Relaxed structures from a DFT study of interstitial H near the interface of SiO2 on Si(110)

They can include metastable forms and reference structures, such as a clean host or a free molecule. Learned potentials proposed many of the starting structures, and made any amorphous part.

A periodic cell (H7O73Si152, charge +1), relaxed in r2SCAN:
232
Lattice="10.8886 0 0 0 11.5491 0 -0.1241 0.8352 31.0585" pbc="T T T"
Si 1.544 4.084 0.539
Si 1.524 0.313 0.61
Si 7.942 2.16 0.642
Si 7.982 6.083 0.626
Si 2.881 6.039 0.685
Si 1.455 7.894 0.67
Si 2.743 9.864 0.711
Si 6.646 0.21 0.85
Si 2.928 2.193 0.779
Si 6.69 4.137 0.847
Si 8.089 9.932 0.801
Si 6.712 8.036 0.856
Si 9.515 2.204 2.449
Si 0.041 4.119 2.437
Si 9.531 6.044 2.45
Si 0.026 0.301 2.492
Si 0.008 7.961 2.551
Si 9.556 9.912 2.621
Si 4.08 6.046 2.708
Si 4.004 9.887 2.704
Si 5.357 0.252 2.777
Si 4.069 2.212 2.802
Si 5.414 4.127 2.784
Si 5.396 7.998 2.775
Si 1.298 0.291 4.514
Si 8.189 2.204 4.466
Si 1.291 4.136 4.482
Si 8.193 6.052 4.46
Si 1.302 7.973 4.538
Si 6.823 0.278 4.591
Si 2.641 2.216 4.625
Si 6.841 4.131 4.606
Si 2.658 6.053 4.566
Si 6.832 7.98 4.606
Si 2.64 9.906 4.59
Si 8.187 9.908 4.559
Si 9.497 2.21 6.441
Si 10.847 4.14 6.434
Si 9.493 6.065 6.437
Si 5.421 0.291 6.491
Si 10.853 0.289 6.467
Si 4.053 2.217 6.506
Si 5.429 4.137 6.497
Si 4.055 6.057 6.472
Si 5.421 7.985 6.498
Si 10.853 7.982 6.48
Si 4.051 9.914 6.486
Si 9.504 9.911 6.499
Si 1.332 0.293 8.4
Si 6.763 0.293 8.419
Si 2.69 2.22 8.422
Si 8.125 2.217 8.379
Si 1.326 4.143 8.369
Si 6.767 4.143 8.423
Si 2.695 6.065 8.398
Si 8.12 6.072 8.368
Si 1.336 7.99 8.402
Si 6.758 7.994 8.433
Si 2.696 9.918 8.422
Si 8.121 9.917 8.409
Si -0.042 0.297 10.33
Si 5.401 0.297 10.343
Si 9.483 2.221 10.313
Si 5.401 4.147 10.342
Si 10.839 4.151 10.292
Si 4.042 6.073 10.332
Si 9.483 6.081 10.292
Si -0.036 8 10.328
Si 9.489 9.92 10.325
Si 4.039 2.222 10.35
Si 5.399 8.002 10.364
Si 4.036 9.925 10.367
Si 1.304 4.157 12.222
Si 2.663 6.084 12.24
Si 8.12 6.088 12.22
Si 2.655 2.225 12.259
Si 8.12 2.224 12.251
Si 6.766 4.156 12.257
Si 1.309 8.009 12.273
Si 6.756 8.017 12.295
Si 2.669 9.935 12.302
Si 8.137 9.925 12.253
Si 6.767 11.841 12.257
Si 1.297 11.85 12.281
Si -0.054 4.155 14.147
Si 4.035 6.105 14.148
Si 9.478 6.091 14.137
Si 4.038 2.219 14.159
Si 9.479 2.234 14.184
Si 5.364 4.162 14.151
Si -0.037 8.003 14.218
Si 5.37 8.03 14.224
Si 9.479 9.915 14.192
Si 5.393 11.857 14.171
Si 10.827 11.855 14.226
Si 3.997 9.951 14.265
Si 1.414 4.143 15.987
Si 8.049 6.093 15.998
Si 2.762 2.227 16.125
Si 8.093 2.275 16.09
Si 6.694 4.174 16.073
Si 2.703 6.086 16.07
Si 8.04 9.921 16.056
Si 6.741 11.876 16.097
Si 1.299 7.998 16.179
Si 6.663 8.005 16.195
Si 2.64 9.947 16.246
Si 1.3 11.933 16.169
Si 9.467 6.039 17.83
Si 0.117 4.257 17.874
Si 9.372 9.863 17.949
Si 3.989 5.991 18.035
Si 5.432 11.808 18.037
Si 4.101 2.197 18.077
Si 9.238 2.774 18.088
Si 5.434 4.127 18.077
Si 10.733 7.967 18.057
Si 0.029 11.576 18.135
Si 5.276 7.929 18.17
Si 4.012 9.961 18.209
O 9.872 1.31 18.88
O 8.535 5.696 19.169
H 3.193 2.19 19.264
O 0.966 4.275 19.297
O 8.514 10.055 19.348
O 6.449 11.734 19.342
O 6.442 4.086 19.405
O 3.001 5.971 19.354
O 0.931 11.321 19.447
Si 8.051 4.193 19.589
O 6.094 7.679 19.594
O 3.267 10.221 19.672
H 9.527 1.08 19.771
Si 1.846 5.272 20.237
Si 7.418 10.818 20.25
Si 0.291 7.872 20.369
Si 1.888 10.499 20.477
O 0.9 6.437 20.831
O 1.239 9.084 20.881
H 9.853 8.033 20.986
O 8.564 3.942 21.095
Si 6.098 8.172 21.129
O 6.648 9.703 21.114
O 8.175 11.887 21.228
O 2.471 4.434 21.448
O 4.619 8.212 21.793
O 1.967 11.386 21.803
O 6.972 7.174 22.071
O 4.948 3.918 22.269
O 3.116 2.036 22.36
Si 3.363 3.627 22.502
Si 8.819 4.538 22.588
Si 7.751 0.81 22.747
O 6.617 1.95 22.706
O 9.201 6.117 22.65
Si 2.114 0.934 22.985
O 10.033 3.717 23.242
Si 8.129 7.2 23.228
Si 6.106 3.373 23.277
O 0.74 1.66 23.433
O 7.402 4.336 23.363
Si 4.461 8.321 23.407
O 8.45 8.793 23.416
O 9.068 1.296 23.503
O 7.111 11.109 23.496
O 3.228 9.268 23.789
Si 10.25 2.284 23.97
O 2.982 4.005 24.035
O 4.141 6.841 23.998
O 5.853 8.907 24.015
Si 7.279 9.665 24.167
O 2.718 11.757 24.297
O 0.808 10.065 24.636
O 5.416 3.277 24.749
H 0.365 9.221 24.746
O 7.886 6.745 24.779
Si 2.407 10.241 24.796
Si 3.965 3.764 25.316
Si 3.64 6.663 25.536
O 10.137 2.492 25.573
O 2.036 6.916 25.642
O 7.643 9.902 25.721
O 10.316 7.124 25.894
O 9.108 4.837 26.13
O 4.055 5.195 26.074
Si 8.843 6.429 26.058
H 6.694 12.221 26.217
O 3.358 2.636 26.284
O 2.889 9.988 26.32
O 4.402 7.811 26.366
Si 0.828 7.001 26.715
Si 9.492 3.396 26.758
Si 6.809 10.864 26.751
O 5.356 10.227 26.95
Si 4.11 9.239 27.075
O 8.154 2.764 27.425
O 8.141 7.012 27.39
O 1.425 1.28 27.552
Si 2.706 2.251 27.705
O 0.881 5.724 27.67
O 1.027 8.277 27.671
O 10.519 3.53 28.002
O 7.523 10.881 28.197
O 9.912 12.018 28.339
O 2.227 3.611 28.452
O 9.713 9.418 28.498
O 3.778 1.457 28.625
Si 0.835 4.421 28.601
O 3.881 8.866 28.632
O 7.419 4.936 28.704
Si 0.591 12.106 28.734
Si 7.476 3.338 28.786
Si 7.441 6.536 28.767
Si 0.387 9.163 28.846
O 5.95 2.836 28.868
O 5.929 7.118 28.859
O 1.152 10.592 28.905
Si 8.966 10.807 28.875
Si 4.786 7.969 29.639
Si 4.827 2.043 29.705
O 8.325 2.902 30.11
O 0.603 4.825 30.149
O 8.316 6.981 30.072
O 0.727 1.322 30.158
O 0.502 8.493 30.31
O 3.789 6.976 30.445
O 8.862 10.894 30.481
O 5.547 0.881 30.565
O 5.539 8.983 30.642
H 3.568 10.7 30.633
O 4.017 3.022 30.708
H 5.605 5.021 30.775

A periodic cell (H7O73Si152, charge -1), relaxed in r2SCAN:
232
Lattice="10.8886 0 0 0 11.5491 0 -0.1241 0.8352 31.0585" pbc="T T T"
Si 1.514 4.098 0.527
Si 1.487 0.318 0.617
Si 7.919 2.161 0.607
Si 7.933 6.082 0.642
Si 2.858 6.052 0.665
Si 1.423 7.897 0.67
Si 2.71 9.869 0.707
Si 6.624 0.207 0.821
Si 2.901 2.2 0.761
Si 6.655 4.128 0.847
Si 6.657 8.037 0.846
Si 8.057 9.915 0.804
Si 9.491 2.196 2.423
Si 0.021 4.112 2.43
Si 9.502 6.035 2.449
Si 0.002 0.294 2.498
Si 10.87 7.952 2.55
Si 9.528 9.902 2.621
Si 4.059 6.033 2.69
Si 3.981 9.881 2.695
Si 5.344 0.243 2.757
Si 4.041 2.197 2.787
Si 5.39 4.11 2.785
Si 5.368 7.988 2.773
Si 8.178 2.186 4.447
Si 1.28 0.271 4.518
Si 1.277 4.116 4.476
Si 8.178 6.031 4.463
Si 1.288 7.953 4.532
Si 6.808 0.261 4.579
Si 2.628 2.194 4.621
Si 6.824 4.109 4.603
Si 2.646 6.032 4.557
Si 6.816 7.96 4.599
Si 2.627 9.888 4.585
Si 8.173 9.889 4.563
Si 9.488 2.181 6.42
Si 10.843 4.11 6.432
Si 9.487 6.035 6.436
Si 5.417 0.261 6.487
Si 10.847 0.261 6.473
Si 4.046 2.187 6.502
Si 5.425 4.107 6.501
Si 4.048 6.028 6.468
Si 5.418 7.955 6.499
Si 10.849 7.952 6.479
Si 4.045 9.883 6.478
Si 9.497 9.882 6.501
Si 1.332 0.254 8.405
Si 6.767 0.254 8.414
Si 2.694 2.181 8.423
Si 8.133 2.178 8.36
Si 1.329 4.104 8.367
Si 6.769 4.102 8.425
Si 2.7 6.026 8.403
Si 8.126 6.03 8.373
Si 1.336 7.951 8.402
Si 6.762 7.954 8.433
Si 2.698 9.878 8.417
Si 8.127 9.878 8.417
Si 4.051 2.174 10.347
Si 9.492 2.174 10.289
Si -0.03 4.1 10.295
Si 4.053 6.025 10.341
Si 9.495 6.026 10.296
Si -0.025 7.949 10.335
Si 9.499 9.872 10.335
Si -0.03 11.8 10.341
Si 5.413 11.797 10.342
Si 5.415 4.1 10.354
Si 5.413 7.953 10.368
Si 4.048 9.876 10.355
Si 8.149 2.165 12.227
Si 1.329 4.1 12.229
Si 8.14 6.019 12.227
Si 2.682 2.167 12.261
Si 6.779 4.09 12.271
Si 2.693 6.028 12.265
Si 6.782 7.949 12.297
Si 1.331 7.951 12.277
Si 2.69 9.879 12.29
Si 8.15 9.873 12.268
Si 1.317 11.797 12.296
Si 6.782 11.791 12.256
Si -0.05 4.059 14.131
Si 9.509 6.016 14.14
Si 4.074 2.146 14.156
Si 9.444 2.167 14.183
Si 5.408 4.085 14.198
Si 4.059 6.024 14.194
Si -0.03 7.948 14.211
Si 5.416 7.952 14.238
Si 4.057 9.872 14.223
Si 9.518 9.88 14.193
Si -0.033 11.82 14.246
Si 5.445 11.79 14.198
Si 1.374 4.016 16.001
Si 8.071 5.994 15.995
Si 2.762 2.121 16.098
Si 6.814 4.008 16.072
Si 2.653 5.997 16.092
Si 8.133 9.93 16.089
Si 6.885 11.927 16.065
Si 8.363 2.223 16.246
Si 1.295 7.926 16.177
Si 6.787 7.99 16.173
Si 2.698 9.845 16.171
Si 1.346 11.789 16.201
Si 9.475 5.847 17.832
Si 4.13 2.16 18.022
Si 5.404 4.128 17.983
Si 0.22 4.169 17.998
Si 4.059 6.043 17.975
Si 10.692 7.823 18.039
Si 9.495 9.827 17.994
Si 5.518 11.801 17.972
Si 5.376 7.949 18.104
Si 4.068 9.962 18.116
Si 0.312 11.398 18.31
O 10.289 1.017 19.006
O 1.345 4.638 19.131
O 8.488 5.605 19.146
H 3.221 2.127 19.213
Si 10.05 2.577 19.292
O 8.447 2.901 19.299
O 6.462 11.69 19.327
O 6.222 4.24 19.428
O 8.58 10.059 19.361
O 3.355 6.189 19.473
O 3.197 10.253 19.512
O 6.161 7.667 19.557
Si 7.785 4.294 19.784
Si 1.725 10.639 20.116
Si 2.115 5.5 20.239
Si 7.473 10.832 20.239
Si 0.329 7.907 20.325
H 10.56 2.846 20.666
O 1.088 9.281 20.746
O 1.164 6.628 20.895
H 9.904 7.905 20.999
Si 6.155 8.169 21.083
O 6.689 9.696 21.099
O 8.112 11.869 21.312
O 8.061 4.369 21.354
O 2.616 4.564 21.447
O 1.768 11.659 21.4
O 4.67 8.162 21.751
O 7.032 7.21 22.085
O 3.106 2.107 22.287
O 5.008 3.967 22.408
Si 3.408 3.681 22.504
Si 2.027 0.989 22.741
Si 7.726 0.814 22.798
O 6.684 2.038 22.813
Si 8.681 4.646 22.79
O 9.219 6.179 22.917
O 9.908 3.684 23.162
Si 8.115 7.307 23.299
Si 4.455 8.284 23.346
O 0.715 1.725 23.358
Si 6.121 3.405 23.449
O 8.415 8.902 23.454
O 9.065 1.207 23.594
O 6.98 11.178 23.576
O 3.168 9.179 23.68
O 7.386 4.375 23.752
Si 10.211 2.286 23.923
O 2.949 4.012 24.037
O 4.148 6.815 23.986
O 5.796 8.921 24.019
O 2.631 11.674 23.981
Si 7.199 9.721 24.19
O 0.75 10.008 24.53
H 0.324 9.156 24.641
Si 2.351 10.211 24.618
O 5.339 3.218 24.869
O 7.804 6.91 24.868
Si 3.885 3.768 25.341
O 10.138 2.58 25.531
Si 3.609 6.676 25.511
O 2.002 6.939 25.61
O 7.57 9.922 25.752
O 10.288 7.199 25.919
O 9.088 4.924 26.12
O 3.987 5.21 26.09
Si 8.806 6.516 26.08
O 2.862 10.034 26.163
H 6.711 0.723 26.316
O 3.223 2.661 26.299
O 4.35 7.844 26.34
Si 9.467 3.465 26.71
Si 0.815 7.041 26.702
Si 6.759 10.888 26.783
O 5.275 10.308 26.926
Si 4.043 9.293 26.999
O 8.126 2.826 27.376
O 8.139 7.058 27.445
O 1.337 1.307 27.586
Si 2.623 2.27 27.731
O 0.875 5.765 27.667
O 1.047 8.312 27.663
O 10.472 3.591 27.979
O 7.46 10.816 28.242
O 9.835 12.006 28.355
O 2.167 3.626 28.499
O 9.697 9.402 28.479
O 3.716 1.471 28.623
Si 0.787 4.466 28.599
O 3.836 8.926 28.574
Si 7.433 3.363 28.743
O 7.328 4.961 28.685
O 5.917 2.82 28.826
Si 7.387 6.56 28.777
O 5.881 7.163 28.839
Si 0.372 9.171 28.839
Si 0.512 12.116 28.758
O 1.106 10.614 28.916
Si 8.919 10.767 28.883
Si 4.726 8.023 29.594
Si 4.794 2.045 29.683
O 8.285 2.928 30.066
O 0.544 4.867 30.148
O 8.262 6.976 30.089
O 0.64 1.323 30.186
O 0.485 8.493 30.299
O 3.723 7.026 30.393
O 5.519 0.881 30.536
O 8.848 10.835 30.491
O 5.486 9.007 30.626
H 3.521 10.704 30.618
O 4.001 3.027 30.698
H 5.569 5.035 30.776

A periodic cell (H7O73Si152, charge +1), relaxed in r2SCAN:
232
Lattice="10.8886 0 0 0 11.5491 0 -0.1241 0.8352 31.0585" pbc="T T T"
Si 1.528 4.086 0.527
Si 1.506 0.31 0.602
Si 7.926 2.154 0.621
Si 7.962 6.073 0.618
Si 2.868 6.041 0.668
Si 1.44 7.891 0.668
Si 2.726 9.861 0.701
Si 6.636 0.2 0.837
Si 2.913 2.191 0.763
Si 6.671 4.127 0.838
Si 6.693 8.028 0.848
Si 8.077 9.918 0.798
Si 9.501 2.194 2.433
Si 0.03 4.108 2.429
Si 9.517 6.031 2.438
Si 0.012 0.291 2.484
Si -0.007 7.949 2.546
Si 9.544 9.9 2.616
Si 4.068 6.032 2.692
Si 3.992 9.876 2.691
Si 5.345 0.241 2.764
Si 4.052 2.199 2.789
Si 5.4 4.112 2.775
Si 5.381 7.984 2.766
Si 8.182 6.034 4.447
Si 1.287 0.275 4.5
Si 8.177 2.188 4.452
Si 1.28 4.119 4.472
Si 1.293 7.955 4.528
Si 8.174 9.891 4.548
Si 6.812 0.263 4.577
Si 2.63 2.198 4.614
Si 6.829 4.114 4.595
Si 2.648 6.035 4.553
Si 6.821 7.962 4.594
Si 2.629 9.89 4.575
Si 10.843 0.267 6.449
Si 9.488 2.189 6.428
Si 10.837 4.119 6.424
Si 9.484 6.044 6.422
Si 5.413 0.268 6.476
Si 4.045 2.196 6.493
Si 5.42 4.115 6.485
Si 4.044 6.035 6.462
Si 5.411 7.961 6.485
Si 10.844 7.96 6.466
Si 4.043 9.891 6.47
Si 9.495 9.889 6.485
Si 1.326 0.268 8.374
Si 6.757 0.266 8.404
Si 2.683 2.195 8.405
Si 8.113 2.193 8.366
Si 1.317 4.117 8.358
Si 6.759 4.12 8.411
Si 2.685 6.039 8.391
Si 8.114 6.047 8.352
Si 1.327 7.965 8.39
Si 6.748 7.967 8.419
Si 2.687 9.891 8.403
Si 8.115 9.887 8.394
Si 4.033 2.196 10.333
Si 9.487 2.192 10.296
Si 5.392 4.122 10.327
Si 10.838 4.126 10.285
Si 4.03 6.046 10.33
Si 9.477 6.051 10.274
Si -0.038 7.966 10.317
Si 5.391 7.97 10.349
Si 4.028 9.892 10.347
Si 9.483 9.888 10.31
Si 5.388 11.815 10.319
Si 10.845 11.812 10.3
Si 2.651 2.195 12.236
Si 8.083 2.195 12.218
Si 1.299 4.126 12.219
Si 6.754 4.139 12.248
Si 8.119 6.06 12.202
Si 8.127 9.886 12.233
Si 1.3 11.816 12.238
Si 6.753 11.8 12.238
Si 2.667 6.047 12.252
Si 1.303 7.973 12.268
Si 6.746 7.978 12.278
Si 2.667 9.893 12.279
Si 4.02 2.184 14.146
Si 9.511 2.199 14.147
Si -0.051 4.144 14.149
Si 5.347 4.123 14.139
Si 9.472 6.065 14.117
Si 5.348 11.809 14.122
Si 4.016 6.081 14.191
Si -0.042 7.975 14.21
Si 5.393 7.982 14.226
Si 3.99 9.876 14.247
Si 9.473 9.888 14.16
Si -0.047 11.799 14.172
Si 7.832 2.217 15.743
Si 1.383 4.095 16.008
Si 8.097 6.053 16.007
Si 2.717 2.166 16.084
Si 6.672 4.182 16.104
Si 2.657 6.056 16.113
Si 8.085 9.906 16.05
Si 1.293 11.838 16.106
Si 6.686 11.788 16.08
Si 1.255 7.966 16.194
Si 6.727 7.989 16.181
Si 2.637 9.888 16.213
Si 9.485 5.925 17.872
Si 4.041 2.175 18.042
Si 0.247 4.228 18.017
Si 4.02 6.059 18.037
Si 9.387 9.964 17.98
Si 5.39 11.803 18.047
Si 5.344 4.118 18.079
Si 5.341 7.957 18.134
Si 10.655 7.964 18.058
Si -0.032 11.792 18.061
Si 3.99 9.937 18.185
O 8.449 2.827 18.824
Si 10.046 2.34 18.866
O 8.464 5.55 19.12
H 3.137 2.163 19.229
O 1.313 4.561 19.226
O 8.478 10.086 19.347
O 1.017 11.509 19.297
O 6.389 11.718 19.346
O 6.283 4.116 19.442
O 3.257 6.222 19.491
O 6.119 7.683 19.572
O 3.201 10.149 19.625
Si 7.882 4.131 19.655
H 10.477 2.227 20.288
Si 2.052 5.509 20.3
Si 7.391 10.844 20.27
Si 0.259 7.957 20.357
Si 1.832 10.622 20.376
O 1.023 9.303 20.819
O 1.049 6.633 20.873
H 9.81 7.964 20.972
Si 6.105 8.164 21.115
O 6.626 9.7 21.112
O 8.387 3.998 21.167
O 8.077 11.892 21.287
O 2.583 4.624 21.52
O 2.011 11.492 21.706
O 4.627 8.169 21.785
O 6.997 7.172 22.051
O 3.088 2.147 22.338
O 4.994 3.967 22.373
Si 3.397 3.718 22.553
Si 8.781 4.541 22.639
O 9.204 6.112 22.695
Si 7.716 0.803 22.803
O 6.6 1.961 22.821
Si 2.124 0.992 22.932
O 10.02 3.688 23.196
Si 8.131 7.215 23.229
O 0.737 1.656 23.431
Si 6.119 3.388 23.394
Si 4.462 8.303 23.395
O 8.449 8.809 23.414
O 9.057 1.263 23.541
O 7.425 4.333 23.513
O 7.069 11.109 23.567
O 3.238 9.271 23.76
Si 10.241 2.269 23.955
O 4.125 6.833 24.007
O 5.854 8.872 24.012
O 2.985 4.042 24.091
Si 7.267 9.65 24.186
O 2.756 11.781 24.217
H 0.381 9.266 24.65
O 0.822 10.114 24.567
Si 2.421 10.277 24.737
O 7.87 6.781 24.787
O 5.407 3.295 24.854
Si 3.95 3.794 25.38
Si 3.624 6.683 25.547
O 10.139 2.518 25.559
O 2.018 6.93 25.638
O 7.627 9.853 25.748
O 10.302 7.144 25.909
O 9.097 4.858 26.123
O 4.036 5.23 26.132
Si 8.827 6.449 26.057
H 6.768 12.217 26.231
O 3.318 2.662 26.326
O 2.872 10.027 26.277
O 4.38 7.849 26.357
Si 9.479 3.412 26.739
Si 0.818 7.011 26.715
Si 6.811 10.852 26.753
O 5.326 10.282 26.921
Si 4.087 9.284 27.048
O 8.138 2.778 27.403
O 8.122 7.015 27.394
O 1.386 1.287 27.565
Si 2.666 2.254 27.735
O 0.878 5.731 27.671
O 1.034 8.282 27.677
O 10.492 3.547 27.998
O 7.493 10.835 28.22
O 9.875 12.003 28.339
O 2.19 3.605 28.502
O 9.702 9.4 28.495
O 3.737 1.447 28.646
Si 0.804 4.433 28.606
O 3.873 8.911 28.613
O 7.367 4.935 28.697
Si 0.552 12.103 28.738
O 5.932 2.81 28.849
Si 7.452 3.337 28.763
Si 7.41 6.535 28.758
O 5.904 7.133 28.848
Si 0.377 9.159 28.846
O 1.128 10.595 28.916
Si 8.945 10.781 28.877
Si 4.761 7.993 29.616
Si 4.812 2.03 29.7
O 8.303 2.905 30.09
O 8.289 6.969 30.067
O 0.68 1.317 30.166
O 0.561 4.843 30.154
O 0.488 8.488 30.311
O 3.756 7.001 30.417
O 8.857 10.868 30.486
O 5.534 0.866 30.558
O 5.518 8.988 30.639
H 3.55 10.692 30.622
O 4.022 3.016 30.714
H 5.58 5.023 30.771

A periodic cell (H7O73Si152, charge +1), relaxed in HSE06:
232
Lattice="10.8886 0 0 0 11.5491 0 -0.1241 0.8352 31.0585" pbc="T T T"
Si 1.513 0.31 0.644
Si 1.532 4.09 0.552
Si 7.931 2.159 0.653
Si 2.871 6.043 0.696
Si 7.961 6.078 0.662
Si 1.444 7.895 0.697
Si 2.731 9.862 0.738
Si 2.916 2.196 0.792
Si 8.063 9.925 0.826
Si 6.629 0.212 0.858
Si 6.677 4.13 0.875
Si 6.689 8.03 0.88
Si 0.032 4.113 2.447
Si 0.015 0.295 2.512
Si 9.509 2.197 2.453
Si 9.524 6.036 2.467
Si -0.005 7.955 2.568
Si 9.546 9.906 2.632
Si 4.075 6.037 2.714
Si 3.998 9.88 2.72
Si 5.348 0.247 2.787
Si 4.061 2.205 2.811
Si 5.404 4.118 2.805
Si 5.382 7.99 2.795
Si 1.296 0.279 4.519
Si 8.187 2.193 4.461
Si 1.289 4.124 4.483
Si 8.191 6.039 4.468
Si 1.3 7.961 4.542
Si 6.823 0.267 4.59
Si 2.635 2.204 4.63
Si 6.842 4.119 4.614
Si 2.653 6.041 4.566
Si 6.834 7.967 4.611
Si 2.635 9.894 4.598
Si 8.183 9.896 4.565
Si 9.502 2.193 6.423
Si 10.848 4.124 6.43
Si 9.499 6.048 6.434
Si 5.423 0.274 6.484
Si 10.854 0.272 6.46
Si 4.059 2.201 6.498
Si 5.431 4.121 6.495
Si 4.059 6.041 6.462
Si 5.424 7.967 6.496
Si 10.854 7.966 6.477
Si 4.058 9.895 6.479
Si 9.509 9.894 6.495
Si 8.131 2.197 8.348
Si 1.346 0.271 8.376
Si 6.772 0.272 8.403
Si 2.7 2.199 8.408
Si 1.338 4.122 8.353
Si 6.776 4.122 8.412
Si 2.703 6.044 8.382
Si 8.129 6.049 8.358
Si 1.347 7.969 8.388
Si 6.77 7.971 8.421
Si 2.705 9.894 8.407
Si 8.128 9.895 8.399
Si 4.054 2.197 10.328
Si 9.503 2.195 10.261
Si -0.032 4.125 10.271
Si 5.413 4.123 10.327
Si 4.058 6.048 10.307
Si 9.501 6.052 10.271
Si -0.022 7.972 10.309
Si 5.416 7.973 10.347
Si 4.056 9.894 10.34
Si 9.506 9.893 10.304
Si -0.027 11.818 10.292
Si 5.411 11.82 10.32
Si 2.674 2.196 12.23
Si 8.135 2.194 12.178
Si 1.328 4.13 12.197
Si 6.786 4.129 12.233
Si 2.688 6.054 12.213
Si 8.145 6.054 12.194
Si 1.328 7.976 12.247
Si 8.152 9.896 12.227
Si 1.327 11.812 12.222
Si 6.785 11.81 12.224
Si 6.785 7.981 12.268
Si 2.692 9.895 12.266
Si 4.07 2.187 14.118
Si 9.521 2.196 14.07
Si -0.03 4.127 14.117
Si 5.397 4.125 14.135
Si 4.067 6.074 14.114
Si 9.498 6.059 14.111
Si -0.035 11.809 14.144
Si 5.41 11.816 14.134
Si -0.024 7.976 14.182
Si 5.416 7.986 14.198
Si 4.039 9.894 14.212
Si 9.492 9.881 14.162
Si 8.123 2.195 15.934
Si 1.453 4.117 15.948
Si 8.074 6.045 15.972
Si 2.704 6.083 16.01
Si 8.063 9.882 16.038
Si 1.395 11.868 16.023
Si 2.805 2.201 16.081
Si 6.741 4.117 16.055
Si 1.292 7.978 16.145
Si 6.757 11.824 16.053
Si 6.691 7.965 16.187
Si 2.699 9.885 16.185
Si 9.444 2.592 17.818
Si 9.477 5.959 17.811
Si 0.192 4.237 17.864
Si 9.38 9.852 17.95
Si 0.146 11.482 17.947
Si 4.135 2.183 18.037
Si 5.417 4.147 18.025
Si 3.984 6 17.959
Si 10.716 7.923 18.029
Si 5.469 11.796 18.013
Si 5.292 7.918 18.167
Si 4.031 9.958 18.179
H 10.048 1.179 18.317
O 8.441 2.914 19.043
O 8.553 5.618 19.136
H 3.215 2.174 19.211
O 0.987 4.288 19.306
O 3.026 5.948 19.291
O 0.966 11.429 19.332
O 6.464 11.706 19.316
O 6.29 4.284 19.425
O 8.588 10.137 19.355
O 6.087 7.653 19.597
O 3.238 10.236 19.609
Si 7.87 4.278 19.734
Si 1.89 5.292 20.223
Si 0.3 7.884 20.332
Si 7.453 10.852 20.262
Si 1.86 10.572 20.4
O 0.984 6.491 20.807
O 1.166 9.174 20.782
H 9.865 7.979 20.967
Si 6.128 8.172 21.127
O 6.689 9.688 21.068
O 8.285 4.17 21.255
O 8.098 11.895 21.306
O 2.526 4.479 21.44
O 1.935 11.451 21.728
O 4.655 8.212 21.801
O 7.016 7.2 22.085
O 3.081 2.074 22.352
O 4.957 3.936 22.357
Si 3.365 3.654 22.524
Si 8.726 4.598 22.736
Si 7.711 0.813 22.811
O 6.633 2.003 22.809
O 9.2 6.15 22.818
Si 2.073 0.963 22.948
O 9.944 3.678 23.218
Si 8.117 7.263 23.297
O 0.702 1.675 23.42
Si 6.087 3.397 23.398
Si 4.466 8.327 23.41
O 8.436 8.855 23.453
O 9.042 1.232 23.589
O 7.36 4.377 23.591
O 7.012 11.133 23.55
O 3.244 9.295 23.763
Si 10.207 2.27 23.978
O 2.941 4.023 24.047
O 4.107 6.861 24.007
O 5.853 8.886 24.042
Si 7.246 9.696 24.207
O 2.682 11.764 24.243
O 0.811 10.046 24.601
H 0.379 9.202 24.729
O 5.343 3.259 24.834
Si 2.403 10.252 24.763
O 7.847 6.842 24.854
Si 3.892 3.782 25.348
Si 3.605 6.689 25.544
O 10.123 2.539 25.576
O 2.005 6.954 25.654
O 7.619 9.933 25.754
O 10.298 7.15 25.946
O 9.078 4.878 26.137
O 3.996 5.219 26.087
Si 8.819 6.471 26.102
H 6.691 0.707 26.286
O 3.254 2.67 26.308
O 2.885 10.008 26.291
O 4.375 7.83 26.373
Si 0.816 7.027 26.745
Si 9.473 3.438 26.759
Si 6.79 10.887 26.787
O 5.33 10.259 26.956
Si 4.092 9.263 27.071
O 8.145 2.8 27.437
O 8.136 7.028 27.449
O 1.388 1.289 27.611
Si 2.661 2.267 27.744
O 0.9 5.753 27.7
O 1.021 8.298 27.704
O 10.498 3.584 28.002
O 7.502 10.864 28.233
O 9.883 12.012 28.386
O 2.192 3.618 28.507
O 9.701 9.416 28.532
O 3.764 1.485 28.632
Si 0.814 4.451 28.624
O 3.88 8.89 28.632
O 7.384 4.947 28.735
Si 7.463 3.352 28.802
Si 7.418 6.543 28.807
Si 0.558 12.106 28.784
O 5.945 2.835 28.887
O 5.91 7.128 28.885
Si 0.373 9.17 28.881
Si 8.943 10.795 28.907
O 1.129 10.6 28.952
Si 4.764 7.985 29.648
Si 4.813 2.054 29.717
O 8.31 2.918 30.125
O 8.29 6.975 30.115
O 0.691 1.313 30.21
O 0.579 4.848 30.172
O 0.494 8.497 30.341
O 3.757 6.998 30.446
O 8.833 10.873 30.51
O 5.527 0.891 30.579
O 4.005 3.024 30.726
O 5.517 8.979 30.669
H 3.553 10.697 30.659
H 5.588 5.024 30.808
